Calculated properties

In5As3Sb2 (space group No. 12), point defect H_{i} (q = 0), 30-atom supercell by HSE06 -> density of states within about 0.4 eV of the Fermi energy 0.406 states/eV per atom